Computed values

## InGaZnO4 (P2/m), vacancy of Ga next to a vacancy of O, Ga and Zn ordered in rows, charge -1, on the O site with 2 Ga at 1.88 to 2.15 Å and 2 Zn at 1.97 Å, atom: Zn with 4 O at 1.92 to 2.12 Å, 2.2 Å from the defect
HSE06 ΔSCF on r2SCAN geometries results
remark: such values missed their lab check, which had only other elements
core-level Zn 2p binding-energy shift (relative to the perfect crystal): 0.74 eV